Formula  Symmetry  System  Functional  Surface energy [J/m²]
monoclinic Bi₂Te₃ (001)  C2/m, No. 12  terminated by 2 Te, with Bi beneath  r2SCAN+rVV10  0.2
monoclinic Pd₂Se (310)  C2/c, No. 15  PdSe-terminated, with Pd beneath  r2SCAN meta-GGA  0.5
monoclinic PbS₃ (102)  P2₁/m, No. 11  terminated by Pb (out of PbS), with S (out of PbS) and S beneath  r2SCAN+rVV10  0.2
Sc11Si10  I4/mmm  (110) surface, ending in half a plane of Si over 2 Si and ScSi2  r2SCAN meta-GGA  1.5
orthorhombic Sr₂GdO₄ (101)  Pbam, No. 55  O-terminated, with O and Sr beneath  r2SCAN meta-GGA  0.9
trigonal Sr₆Pd₂Au (0001)  P3̄1m, No. 162  terminated by half a layer of Au, with 3 Sr beneath  r2SCAN meta-GGA  0.5
beta-MnB (210)  -  B-terminated, with Mn beneath  r2SCAN meta-GGA  2.5
ScWN3  R3c  (11-20) surface, ending in half a plane of N over half a plane of N and N  r2SCAN meta-GGA  1.7
orthorhombic Y₂Rh₂In (011)  Immm, No. 71  Y-terminated, with Rh beneath  r2SCAN meta-GGA  1.3
tetragonal MoSi (110)  P4/nmm, No. 129  MoSi-terminated, with MoSi beneath  r2SCAN meta-GGA  2.2
hexagonal Eu₄OBr₆ (112̄0)  P6₃mc, No. 186  terminated by Br (out of EuBr₂), with EuBr (out of EuBr₂) and Eu₂OBr₂ beneath  r2SCAN+rVV10  0.4
hexagonal Rb₃W₂Cl₉ (101̄1)  P6₃/mmc, No. 194  Cl-terminated, with Rb beneath  r2SCAN+U+rVV10  0.2